Computed values

1. CCH2CH2CCCHCHC* + O* → CCHCH2CCCHCHC* + OH* on Ru(0001): harmonic transition-state theory on rev-vdW-DF2 (remark: this method missed its lab check on barriers) log10 of the forward rate constant in s⁻¹ at 200 °C, per site at unit coverages -2.4, log10 of the forward rate constant in s⁻¹ at 300 °C, per site at unit coverages 0.4, log10 of the forward rate constant in s⁻¹ at 400 °C, per site at unit coverages 2.3, 300 °C reverse rate constant per site at unit coverages, log10(k/s⁻¹) 5.0